compound, space group, theory, calculated least direct gap [eV], calculated band gap with spin-orbit coupling [eV]
C4H10Al3FNO13P3, P-1, DFT-HSE06, 6.78, 6.77
LiC5H3O4N2·H2O, No. 1, DFT-HSE06, 4.16, 4.12